baddeleyite-type HfO2, P substituting for Hf, spin magnetic moments of 0 and 1 μB in charge states +1 and 0, respectively, metastable in charge state 0 / HISS (remark: one charge is never the lowest (negative U); the host also self-traps holes; such values missed their lab check) / vertical emission energy if radiative (hole capture at charge 0) 4.46 eV